{"compound": "InY3Mg2(10-10) slab", "space_group": "P-3m1, no. 164", "system": "d_slab = 9.1 Å", "method": "optB86b-vdW", "remark": "doubtful: it includes the strain energy of another functional's geometry", "γ_surf [J m-2]": 1.24}